Na2Co3Cl8 (space group No. 166) by HSE -> calculated band gap 4.32 eV
KLuGe2O6 (space group No. 15) by HSE -> calculated band gap 5.37 eV